At the HISS level, interstitial H in amorphous In-Ga-Zn oxide (In:Ga:Zn = 2:3:1) (174-atom sample no. 5, Fermi level at the conduction band minimum, against ½H2) (remark: a learned potential made the glass; not checked against measurements) shows a formation energy of the most favorable site in the +1 charge state of -0.87 eV.

According to rev-vdW-DF2, the reaction Ni(iPr-amd)2* → Ni(CH3CH(CH3)NC(CH3)NC(CH3)CH3)(iPr-amd)* + H* on Al/Ni-terminated NiAl(110) precovered with 2.4 CH3 per nm² (1.64 nm² cell, iPr-amd: N,N'-diisopropylacetamidinate) (remark: the barrier may be far too high, as the path may not begin at the reactant's lowest pose; the surface itself rearranges) has a ZPE correction to E_a,fwd of -0.21 eV.

At the HSE06 on r2SCAN geometries (VASP) level, Cu in an interstitial site at the coherent twin boundary with (111) twin plane in cubic GaP (No. 216) (rotational twin, q = +1, referenced to its lowest-energy bulk site on the polar fault's low-energy side) (remark: not checked against measurements; uncertain by about 0.005 eV from the potential step across the fault) shows an E_site (2.8 Å from the fault midplane toward the anion face, neighbors: 4 P) of -0.014 eV.

According to rev-vdW-DF2, an ordered monolayer of the carboxylic acid C19H38O2 (R-COOH → RCOO* + ½ H2, R = octadecyl) on adsorbate-free Al(111) surface (packing density 4.84 molecules/nm², 1 per supercell) (remark: this kind of calculation missed its lab check) has a z_max(molecules) − z_max(uncoated surface), excluding H atoms of 21.5 Å.

According to r²SCAN, dissolved Mg in MoSi2 (I4/mmm) (rich limits set by the pure elements or spontaneous vacancies, ignoring other compounds) (remark: this method missed its lab check; may not be converged with the cell's size; this route is in doubt) has an activation energy for Si-vacancy-mediated diffusion at equilibrium under Mo-rich conditions, referenced to the most stable site of 2.71 eV and a Si-rich equilibrium activation enthalpy of diffusion via V_Si, with its most stable site as the zero of energy of 3.42 eV.

According to ωB97X-D3(BJ), the SiH2Br2 + BH3 → SiH3Br + BH2Br ligand-exchange transition state in the gas phase (on the S = 0 spin surface) has a length of the breaking Si–Br bond of 2.46 Å, a bond order (Mayer) of the Si–Br bond undergoing cleavage of 0.66, a length of the breaking B–H bond of 1.25 Å, a bond order (Mayer) of the B–H bond undergoing cleavage of 0.61, a forming Si–H bond length of 1.80 Å and a Mayer bond order of the developing silicon–hydrogen bond of 0.33.

At the r²SCAN level, an O vacancy–F complex in the interface region of SiO2 on 4H-SiC(11-20) (0.6 Å from interface 1 on the amorphous SiO2 side) (remark: one site in one model; a metastable level in HSE06; the same calculation in HSE06 missed its lab check) shows a +1/0 CTL referenced to the 4H-SiC VBM of 2.41 eV and a 0/-1 CTL referenced to the 4H-SiC VBM of 1.44 eV.

At the DD-RSH-CAM level, a silicon interstitial defect in zinc blende ZnS (remark: the guest may have taken a host atom's site; this charge state isn't settled) shows a shortest Si–S separation, defect charge +4 of 2.12 Å, a shortest Si–S separation, defect charge +2 of 2.18 Å and a shortest Si–S separation, defect charge -2 of 2.13 Å.

According to HSE06 on r2SCAN geometries, the nearest metal to an H on metal at an O vacancy holding one H (charge +1) in amorphous Ga-Zn oxide (Ga:Zn = 1:5) (remark: such values missed their lab check; a learned potential made the glass; some sites include a lasting rearrangement of the glass) has a ⁷¹Ga nuclear quadrupole coupling constant C_Q (largest absolute value, 10 sites with Ga in that position) of 30.6 MHz and a 1σ spread in the absolute ⁷¹Ga quadrupole coupling constant C_Q across 10 sites where the atom is Ga of 7.5 MHz.

At the r2SCAN ΔSCF level, Tc on Zr's site in monoclinic ZrO2 (P21/c) (charge +3, atom: Zr with 7 O at 2.04 to 2.34 Å, 4.0 Å from the defect) (remark: such values missed their lab check, which had only other elements) shows a ΔBE(Zr 3d) vs. defect-free bulk of 0.69 eV, a Zr 3d BE shift due to initial-state effects, relative to the perfect lattice of 0.71 eV and a final-state contribution to the Zr 3d core-level shift relative to the perfect crystal of -0.02 eV.

According to rev-vdW-DF2 on r2SCAN+rVV10 geometries, the reaction Ge-Se + H2 → Ge-H + H-Se of one molecule with one Ge-Se bond in a-GeSe (scissile bond of 2.4 Å chosen to give a low-energy product, attacked Ge center 4-fold coordinated by Se, departing Se 2-fold by Ge with a bond angle of 94°) (remark: barely checked against measurements; a learned potential made the glass; probably about 0.2 eV too low, to judge by coupled cluster on molecules) has an E_TS (vs. free gas + empty glass) of 1.71 eV and an activation energy E_a from the lowest-energy pre-reaction state at the bond of 1.49 eV.

At the PBEsol ΔSCF on r2SCAN+rVV10 geometries level, a C atom (bonded to 3 F and C; one of 2 alike) of intact adsorbed hexafluoroacetylacetone (enol) on fluorinated wurtzite ZnO(10-10) (F coverage 11.9 nm⁻²) (areal coverage of 0.75 per square nanometer) (remark: its lab check passed, but had no case like this; the surface is metastable, as it has a lower form; at best metastable, as a reacted form is lower; a bond of the surface opens) shows a BE(C 1s) relative to E_vac of the surface prior to adsorption (single-line experimental calibration) of 298.61 eV.

At the r2SCAN+rVV10//rev-vdW-DF2 level, HCHO* → CH2* + O* on the N-terminated ε-TaN(10-11) surface (remark: the same calculation in rev-vdW-DF2 missed its lab check) shows an activation barrier relative to the adsorbed reactant of 0.89 eV and an apparent activation energy relative to the gas-phase reactant of -2.66 eV.

According to HSE06+D3(BJ), an O vacancy near the a-Al2O3/SnO(001) interface (7.6 Å from the interface 2 plane, in SnO, coordinated to 4 Sn) (remark: one site in one model; shallow levels aren't counted) has a defect charge q stable over the whole SnO bandgap of 0.00 e.

According to HSE06 on r2SCAN geometries, an In atom (bonded to 6 O; 3.70 Å from the defect) at an O vacancy holding two H (charge 0; as two H on metals; the missing O was bonded to 2 In and 2 Zn; nearest metals Zn at 2.0 Å, In at 2.1 Å, Zn at 2.5 Å, In at 2.7 Å and In at 3.4 Å) in amorphous ternary oxide containing indium and zinc in a mole ratio of 1 to 1 (remark: such values missed their lab check, which had only other elements; a learned potential made the glass; the structure isn't a minimum in HSE06) has a ¹¹⁵In C_Q of 167 MHz.

At the r2SCAN+rVV10 level, a loss peak (mostly the O-H stretch of OH bonded to Hf; the higher in wavenumber of 2 such) in the infrared difference spectrum (after less before, reacting groups only, field normal to the surface, 20 cm-1 line width) of the step Hf-O-H* + Hf(NMe2)4 → Hf-O-Hf(NMe2)3* + HNMe2 (earlier: HfCl4 binds at O-H and loses Cl as HCl, then H2O replaces the grafted group's Cl with OH, releasing HCl (three times)) on hydroxylated (101) face of α-cristobalite SiO2 with 4.9 OH nm⁻² present as single silanols (1.6 nm² per periodic cell) (remark: not checked against measurements; the product may have lower forms) shows an equivalent single-line IR intensity of the bleach (peak-height basis, per cell) of 100 km/mol.

According to HSE06-D3(BJ)//r2SCAN+rVV10, the reaction N-H* + AlH3(NEtMe2) → N-AlH2(NEtMe2)* + H2 (first ligand exchange) on (10-10)-oriented AlN functionalized with a single NH2 at every surface Al site and a single H at every surface N site (A_cell = 0.93 nm²) has a position of the reacted slab's lowest empty electronic state relative to E_vac after release of any product gas of -0.70 eV.

At the optB86b-vdW level, 5-layer MoSe2 film, AbA–CaC–BcB–CaC–AbA stacked from the bottom (sites labeled bottom to top, uppercase for anions and lowercase for cations) (remark: not checked against measurements; sensitive to the choice of valence shells) shows an interlayer distance between the facing atomic planes of layers 1 and 2 from the bottom of 3.167 Å, an interlayer distance between the facing atomic planes of layers 2 and 3 from the bottom of 3.169 Å, an interlayer distance between the facing atomic planes of layers 3 and 4 from the bottom of 3.169 Å and an interlayer distance between the facing atomic planes of layers 4 and 5 from the bottom of 3.167 Å.

At the RPBE//rev-vdW-DF2 level, the AlHCl2* → AlHCl* + Cl* step on the (001) face of Al/Cu-terminated η2-CuAl, indexed with b < c < a shows an activation barrier relative to the adsorbed reactant of 0.27 eV and an apparent activation energy relative to the gas-phase reactant of -1.03 eV.

At the HSE level, zinc incorporated on the gallium sublattice adjacent to a lithium interstitial defect in monoclinic Ga2O3 (lowest-energy structure taken separately for each charge) (remark: the supercell may bias an open shell's anisotropy; not checked against measurements) shows a change in defect formation energy at -1.5% volumetric strain under hydrostatic deformation, charge state +1, Fermi level at the VBM of 156 meV, a change in defect formation energy at +1.5% volumetric strain under hydrostatic deformation, charge state +1, Fermi level at the VBM of -149 meV, a formation energy at +2% (001) biaxial strain relative to the unstrained crystal, charge state +1, Fermi level at the valence band maximum of -377 meV, a change in defect formation energy at -1% strain under uniaxial stress along [100], charge state +1, Fermi level at the VBM of 141 meV and a change in defect formation energy at +1% strain under uniaxial stress along [100], charge state +1, Fermi level at the VBM of -138 meV.

At the r2SCAN on HSE06 geometries level, Pt on Hf's site in HfZrO4 (Pc) (polar orthorhombic phase, Hf and Zr in alternate (001) planes, charge -3, spin 1/2, about C1 symmetry, nucleus: Zr with 7 O at 2.07 to 2.32 Å, 3.9 Å from the atom with the most spin) (remark: hardly checked against measurements for such a metal; this charge is never the stable one; the isotropic part lacks core polarization; in a test radical the isotropic part was over 25% off the all-electron value) shows a ⁹¹Zr dipolar hyperfine term T (A∥ = a_iso + 2T) of -1.67 MHz.

At the DD-PBE0 on r2SCAN+rVV10 geometries level, (Mg, W) co-doped BaZrO3 perovskite (1 Mg and 1 W on Zr sites per 8 f.u.) (space group C2/m, lowest-energy configuration sampled, fully relaxed at zero pressure) (remark: not checked against measurements; its symmetry isn't settled) shows a calculated band-gap energy of 3.66 eV.

According to LDA + Kubo-Greenwood on PBEsol geometries, randomly distributed substitutional S on N sites in cubic ZrN (No. 225) (N-site fraction 6%, overall site fraction 2.9/100, no phonons, direction-averaged) has a ρ_res of 9.1 micro-ohm cm and a specific residual resistivity of the defects ρ_0/c of 3.2 μΩ cm per % of sites.

At the PBEsol ΔSCF on r2SCAN geometries level, zirconium incorporated on the hafnium sublattice adjacent to a copper interstitial defect in baddeleyite-type HfO2 (charge +1, atom: Cu with 4 O at 1.91 to 2.44 Å, 2 Hf at 2.57 to 2.68 Å and 1 Zr at 2.70 Å, part of the defect) (remark: such values missed their lab check, which had only other elements) shows a Cu 2p XPS chemical shift vs. Cu on the Hf site (q = -3) of 3.12 eV.

At the GGA-PBEsol level, Y:HfO2 in the non-polar Pbcn phase, with Y on 6.25% of cation sites and compensating V_O on 1.56% of O sites (epitaxially strained to the (001) plane of the polar phase at -2% biaxial strain, in its own lowest-energy orientation, single Hf30Y2O63 SQS) (remark: not checked against measurements) shows a shortest lattice parameter of the pseudocubic cell of 4.932 Å, an intermediate pseudocubic lattice parameter of 5.136 Å and a largest pseudocubic lattice parameter of 5.696 Å.

At the ωB97M-V//ωB97X-D3(BJ) level, the gas-phase dissociation RhCp(CO)(thf)⁻ (in loosely held pieces) → Rh(CO)(thf)⁻ + Cp (thf: tetrahydrofuran) (remark: not checked against measurements) shows a dissociation energy at 0 K of 3.11 eV.

At the HSE06 on r2SCAN geometries level, an O atom (bonded to 4 Zn; 2.85 Å from the defect) at an O vacancy holding two H (charge 0; as two H on metals; the missing O was bonded to 2 In and 2 Zn; nearest metals Zn at 2.1 Å, Zn at 2.1 Å, In at 2.2 Å, In at 2.8 Å and Zn at 3.2 Å) in amorphous In-Zn oxide (In:Zn = 1:5) (remark: such values missed their lab check; a learned potential made the glass; the sign means little, as η is near 1) shows a C_Q (e²qQ/h) of ¹⁷O of 1.54 MHz.

At the PBEsol on r2SCAN geometries level, rhodium incorporated on the nickel sublattice in orthorhombic NiSi (No. 62) (element-rich limits at μ_i = μ_i(pure element) or where a vacancy formation energy reaches zero, other compounds neglected) (remark: not checked against measurements) shows a defect formation energy of dissolved Rh, Ni-rich chemical potentials, bulk Rh reference of -0.50 eV and a defect formation energy of dissolved Rh, Si-rich chemical potentials, bulk Rh reference of -1.68 eV.

According to r2SCAN+rVV10, a substrate-free ZrO2 film 6 cation layers thick, cut parallel to the (001) plane of the monoclinic P21/c crystal (2×1 surface cell, unpassivated surfaces, 2 Lu_Zr and 1 V_O per 54 Å² supercell, dopants in the central layers of the slab) (remark: not checked against measurements; the doped film is only metastable; the k-mesh can miss a band edge; 4f levels left out) has an ionisation potential referenced to the higher of the two faces' vacuum levels of 8.15 eV, an ionisation energy I measured to the lower of the slab's two vacuum levels of 8.06 eV, an E_vac − E_CBM at the surface with the higher vacuum level of 4.09 eV, an EA (lower-vacuum-level face) of 4.00 eV and a calculated band-gap energy (counting any surface states) of 4.06 eV.

At the r²SCAN level, the recoil ejection of F from the surface of initially bare diamond(100), with symmetric dimers (2×1), then modified (added F: 2.0 per nm²) (outward normal impulse on an outermost fluorine atom bound to 1 surface carbon atom, 1.01 nm² simulation cell at 0 K) (remark: on a coarse k-mesh that may miss the band edges) shows a calculated E_g (slab, before recoil) of 1.67 eV.

According to transition-state theory on RPBE with r2SCAN+rVV10's prefactor, one adsorbed copper atom at a step with a triangular microfacet (B type) on the (0001) surface of osmium (remark: the same calculation in r2SCAN+rVV10 missed its lab check on barriers) has an edge-diffusion jump rate per path along the base of the step at 25 °C of 68000 s⁻¹, an edge-diffusion jump rate per path along the base of the step at 100 °C of 2.1e+06 s⁻¹, an edge-diffusion jump rate per path along the base of the step at 250 °C of 1.1e+08 s⁻¹ and an edge-diffusion jump rate per path along the base of the step at 400 °C of 9.2e+08 s⁻¹.

According to one-shot HSE06 on r2SCAN+rVV10 orbitals and geometries, a substrate-free HfO2 film 6 cation layers thick, cut parallel to the (001) plane of the monoclinic P21/c crystal (2 × 1 lateral supercell, no passivation, Ta_Hf ×1 and N_O ×1 per 53 Å² cell, dopants in the second cation plane) (remark: not checked against measurements) has a doping energy with monoclinic TaON as Ta reservoir and monoclinic HfO2 as product phase of 0.440 eV per Ta.